Within PBE0-D3(BJ) on r²SCAN+rVV10 geometries, the reaction Zn-O + HF → Zn-F + H-O of one molecule with one Zn-O bond in a-Zn2SiO4 (min. found across such bonds) (remark: the same calculation in r2SCAN+rVV10 missed its lab check on reaction energies; a learned potential made the glass; the search is unsure in glasses with a metal; the attacked bond doesn't fully break) is found to have a reaction energy ΔE referenced to the isolated molecule and the bare glass, negative if favorable of -1.60 eV.